| Compound | Symmetry | System | Theory | Defect formation enthalpy ΔH<sub>f</sub> [eV] |
|---|---|---|---|---|
| Ga<sub>2</sub>Al<sub>2</sub>P<sub>3</sub>As | Pmm2, orthorhombic | neutral aluminum vacancy, pure-element reservoirs, 32-atom supercell | PBE | 4.62 |